We ran r²SCAN on tetragonal CaGa2Bi [#123] and found that its states at the Fermi level per eV per atom of its element (Ca 3d) is 0.28, its states at the Fermi level per eV per atom of its element (Ga 4s) is 0.13, its states at the Fermi level per eV per atom of its element (Ga 4p) is 0.37, its states at the Fermi level per eV per atom of its element (Bi 6s) is 0.036 and its states at the Fermi level per eV per atom of its element (Bi 6p) is 0.33.

When monoclinic Ba6AuZn2 [#12] is calculated with r²SCAN, the formation energy is -0.23 eV per atom.

We ran r²SCAN on orthorhombic Ti11Ni4Zn9 [#65] and found that its magnetisation is 0.20 T and its spin polarisation at Fermi level is 5 %.

When K2SrNpTe4 [P2/m] is calculated with r2SCAN+rVV10, the electron density of states mass is 7.0 m_e, the effective density of conduction states at 300 K is 4.6e+20 per cm³, the distance to the next conduction band of its spin is 0.00 eV, the hole mass is 1.1 m_e, the hole density of states mass is 1.9 m_e and the effective density of valence states at 300 K is 6.4e+19 per cm³.

We ran r²SCAN on tetragonal Y2NiPdC [#123] and found that its states at the Fermi level is 0.45 per eV per atom.

When NaSCN [Pnma] is calculated with r²SCAN, the gap slope with pressure is -49.6 meV/GPa, the theoretical gap slope with log volume is 0.86 eV, the theoretical least direct gap slope with log volume is 0.34 eV and the hydrostatic bulk modulus is 17.2 GPa.

We ran r²SCAN on Sc3MgGa [Cmcm] and found that its mean Bader basin volume (Sc) is 16.3 Å³, its mean Bader basin volume (Mg) is 15.8 Å³ and its mean Bader basin volume (Ga) is 39.0 Å³.

We ran r2SCAN+rVV10 on C13H10ClFO3S2 [P-1] and found that its formation energy is -0.26 eV per atom.

We ran r²SCAN on AcCu2GeSi [I4mm] and found that its plasma frequency is 5.05 eV, its rms Fermi velocity is 7.90 ×10⁵ m/s, its resistivity times mean free path is 15.5 ×10⁻¹⁶ Ω m², its lowest plasma frequency is 4.96 eV, its highest plasma frequency is 5.21 eV and its resistivity times mean free path along best axis is 13.8 ×10⁻¹⁶ Ω m².

We ran r2SCAN+rVV10 on K3SbSe4 [R3c] and found that its bulk over shear modulus is 2.80, its longitudinal sound speed is 2.64 km/s, its transverse sound speed is 1.30 km/s, its mean sound speed is 1.46 km/s, its Debye temperature is 138 K and its minimum lattice thermal conductivity is 0.29 W/(m K).

We ran r²SCAN on tetragonal NbPd9Al2 [#123] and found that its field gradient Vzz (Nb) is 0.55 ×10²¹ V/m², its field gradient's asymmetry (Nb) is 0.00, its quadrupole coupling size (Nb) is 4.22 MHz, its highest NQR line (Nb) is 0.703 MHz, its field gradient Vzz (Al) is 0.06 ×10²¹ V/m² and its field gradient's asymmetry (Al) is 0.00.

We ran r²SCAN on Sr2CaAu [Cmcm] and found that its interband ε2 (0.5 eV) is 51, its interband ε2 (0.75 eV) is 45, its interband ε2 (1 eV) is 28, its interband ε2 (1.25 eV) is 15, its interband ε2 (1.5 eV) is 10 and its interband ε2 (2 eV) is 7.2.

We ran r2SCAN+rVV10 on tetragonal CsLiS [#129] and found that its bulk over shear modulus is 1.55, its longitudinal sound speed is 3.61 km/s, its transverse sound speed is 2.13 km/s, its mean sound speed is 2.36 km/s, its Debye temperature is 239 K and its minimum lattice thermal conductivity is 0.51 W/(m K).

When Sc2MgZn3 [P-3m1] is calculated with r²SCAN, the bulk modulus is 75 GPa.

When tetragonal CaLa2Si2 [#127] is calculated with r²SCAN, the electrons outside the atoms per formula unit is 0.32.

When VMnSb [F-43m] is calculated with r²SCAN, the unscreened plasma energy of free electrons is 3.70 eV, the lowest plasmon is 16.01 eV, the sunlight absorbed by an opaque piece is 56 %, the daylight through a 10 nm film is 34 % and the mean interband ε2 from 800 to 2500 nm is 12.

We ran r²SCAN on cubic RbLi3Cd4F12 [#204] and found that its distance to the next valence band is 0.00 eV.

We ran HSE on monoclinic NaMoF4 [#14] and found that its sizes of the largest moments within atomic spheres (Mo) is 1.68 μB.

When orthorhombic LiAcNp2N4 [#63] is calculated with r²SCAN, the states at the Fermi level is 0.099 per eV per atom.

We ran r²SCAN on ScZrInAl [P4mm] and found that its electrons per atom (filled shells, Sc 3d) is 1.9, its band centre from the Fermi level (filled shells, Sc 3d) is -1.42 eV, its electrons per atom (filled shells, Zr 4d) is 3.1, its band centre from the Fermi level (filled shells, Zr 4d) is -1.66 eV, its electrons per atom (filled shells, In 5s) is 1.1 and its band centre from the Fermi level (filled shells, In 5s) is -6.04 eV.

When cubic Mg2Ni6N [#225] is calculated with r²SCAN, the field gradient Vzz (Mg) is 0.00 ×10²¹ V/m², the field gradient Vzz (Ni) is 3.57 ×10²¹ V/m², the field gradient's asymmetry (Ni) is 0.00, the quadrupole coupling size (Ni) is 14.0 MHz, the highest NQR line (Ni) is 6.98 MHz and the field gradient Vzz (N) is 0.00 ×10²¹ V/m².

When orthorhombic Ba2ZnSi3 [#69] is calculated with r²SCAN, the plasma frequency is 2.62 eV, the rms Fermi velocity is 3.65 ×10⁵ m/s, the resistivity times mean free path is 28.2 ×10⁻¹⁶ Ω m², the lowest plasma frequency is 1.54 eV, the highest plasma frequency is 3.19 eV and the resistivity times mean free path along best axis is 19.7 ×10⁻¹⁶ Ω m².

When rhombohedral GaAlAsP [#160] is calculated with GW (G₀W₀@r2SCAN), the theoretical band gap is 2.35 eV.

When TiNbAs [Pmmn] is calculated with r²SCAN, the plasma frequency is 3.38 eV, the rms Fermi velocity is 3.51 ×10⁵ m/s, the resistivity times mean free path is 16.8 ×10⁻¹⁶ Ω m², the lowest plasma frequency is 2.67 eV, the highest plasma frequency is 3.74 eV and the resistivity times mean free path along best axis is 14.7 ×10⁻¹⁶ Ω m².